Simulation summary

According to LDA, a sheet of GaB3N2P2 (-1% uniaxial strain in its plane, at right angles to a shortest lattice vector) has an electron affinity of 3.87 eV. At the PBEsol+D3(BJ) level, a 2D sheet of SnZnSe2 (remark: doubtful) shows an electron affinity of 3.86 eV. According to vdW-DF-C09, a 2D sheet of ZnCl2 has an electron affinity of 3.04 eV. At the PBEsol level, a sheet of Hf3TiS8 shows an electron affinity of 5.58 eV. According to LDA, a 2D sheet of Mo2S2SeTe (under an in-plane biaxial strain of +0.8%) (remark: doubtful) has an electron affinity of 4.52 eV. At the PBEsol level, a 2D sheet of Tl2O shows an electron affinity of 4.11 eV. At the LDA level, a sheet of SnS2 shows an electron affinity of 5.40 eV. According to r²SCAN, a 2D sheet of Ga2Si2P3Br3 (remark: doubtful) has an electron affinity of 3.79 eV. According to PBEsol, a 2D sheet of InGaSSe (under an in-plane biaxial strain of +1.5%) has an electron affinity of 3.74 eV. According to SCAN, a 2D sheet of SnGeS3 (under an in-plane biaxial strain of +3%) has an electron affinity of 3.91 eV. At the LDA level, a 2D sheet of ZnI2 shows an electron affinity of 4.23 eV. At the SCAN level, a 2D sheet of Hg6TeS3Se2 (under an in-plane biaxial strain of +0.8%) (remark: doubtful) shows an electron affinity of 4.98 eV.